evGW0@r2SCAN gives SnIBr2 (space group C2/m) (-3% biaxial strain in the (001) plane) a computed band gap of 4.4 eV. HSE06 hybrid DFT predicts that cubic MoO₂ (space group Pa-3, cubic) (shear strain of +1.2% between the [001] and [110] directions) has a computed band gap of 0.0 eV. DFT-LDA predicts that RuCu2 (space group P-3m1) (on the lattice of NiCu2) has a computed band gap of 0.0 eV. r2SCAN meta-GGA predicts that cubic Cs₂SiF₆ (space group Fm-3m, cubic) (under biaxial strain of +2% in the (111) plane) has a computed band gap of 8.0 eV. DFT (PBEsol) predicts that rhombohedral Ca₂HfBiO₆ (space group R3, rhombohedral) ([1-100] axis strained uniaxially by +3%) has a computed band gap of 0.0 eV. HSE06 hybrid DFT predicts that orthorhombic Ti₅Co (space group Cmmm, orthorhombic) has a computed band gap of 0.0 eV. HSE06 hybrid DFT predicts that cubic Nb₄Fe₄Ru₄Al₃Ga (space group P-43m, cubic) has a computed band gap of 0.8 eV. DFT-LDA gives ZrNb2N (space group P4/nmm) a computed band gap of 0.0 eV.